orthorhombic Ga2NiSr (Cmcm) by DFT (r2SCAN) -> atomic volume 20.1 A^3/atom
Y5Mg5Fe4Al12Si6 (P4/mmm) by DFT (r2SCAN) -> enthalpy of formation -0.32 eV per atom
In2Te5(II) (C2/c) by r2SCAN+rVV10 -> computed change in the smallest direct energy gap per unit volumetric strain 2.48 eV, modulus of hydrostatic compression 18.4 GPa
cubic MnRuSbTi (F-43m) by r2SCAN shifted to the HSE06 gap -> long-wavelength index of refraction 4.39, electronic contribution to the dielectric constant 19.3, optical constant n at 589 nm 5.45, absorption threshold for vertical transitions at α = 1 μm⁻¹ 1.98 eV, computed optical absorption onset relative to Eg 0.81 eV, absorption threshold for vertical transitions at α = 10 μm⁻¹ 2.42 eV
tetragonal Al4LaTa2 (I4/mmm) by DFT (r2SCAN) -> computed fundamental gap including spin–orbit effects 0.00 eV
orthorhombic CsO4TaTl2 (Imm2) by DFT (r2SCAN) -> atomic volume 23.8 A^3/atom
La3Ni6Sb5 (Pmmn) by DFT (r2SCAN) -> DOS at the Fermi level 0.64 per eV per atom
tetragonal AsCa2Cl3Sr (P4/mmm) by r2SCAN+rVV10 -> Ca quadrupolar coupling constant CQ (absolute value) 5.29 MHz, frequency of the uppermost Ca NQR line 1.13 MHz, Vzz at the As nucleus -2.71 ×10²¹ V/m², As-site field-gradient asymmetry parameter 0.00, As quadrupolar coupling constant CQ (absolute value) 20.4 MHz, frequency of the uppermost As NQR line 10.2 MHz